Simulation summary

Formula; Space group; Theory; Refractive index in the long-wavelength limit; High-frequency dielectric constant; RI at 589 nm; Long-wavelength birefringence; 589 nm birefringence; V-number
Ag2Zn(CO3)2; R-3; r2SCAN shifted to the HSE06 gap; 1.85; 3.43; 1.88; 0.194; 0.209; 38